| formula | space group | case | functional | result |
|---|---|---|---|---|
| WAl5 | P6322 | Rh substituting for W, 1 in 8 | PBEsol | density of states within about 0.4 eV of the Fermi level 0.227 states/eV per atom |
| MnIr<sub>2</sub>Al<sub>3</sub> | No. 123 | Pb<sub>Al</sub> (8-fold site), substitution level 1/12 | HSE06 | density of states within about 0.4 eV of the Fermi level 0.249 states/eV per atom; spin polarisation near the Fermi level -35.09 %; net spin moment of the cell 12.68 μB; largest spin moment on one atom 3.682 μB |